Task: estimate the r2SCAN result for BiPd8P3 (Cm, no. 8).
Answer: volume per atom 16.1 Å³ per atom

Q: What does EAM (force field) give for AgAuPd (C2, no. 5)?
A: The volume per atom is 16.1 Å³ per atom.

Q: What does PET-OMat-S (machine-learned potential) give for Ti2MoNbO8 (C222, no. 21)?
A: The volume per atom is 12.9 Å³ per atom.

Q: What does SevenNet-l3i5 (machine-learned potential) give for BaGe7As10P2 (P-1, no. 2)?
A: The volume per atom is 25.0 Å³ per atom.

Task: estimate the r²SCAN+rVV10 result for MoOI3Cl (Cm).
Answer: volume per atom 28.6 Å³ per atom

Task: estimate the r²SCAN+rVV10 result for Ge2O3 (R-3, no. 148).
Answer: volume per atom 13.1 Å³ per atom

Q: What does MACE-MPA-0+D3(BJ) (machine-learned potential) give for Bi5SbTe9 (Cm, no. 8)?
A: The volume per atom is 33.5 Å³ per atom.

Task: estimate the PET-MAD-S 1.6 (machine-learned potential) result for GaRh2Ta (P4/mmm, no. 123).
Answer: volume per atom 14.6 Å³ per atom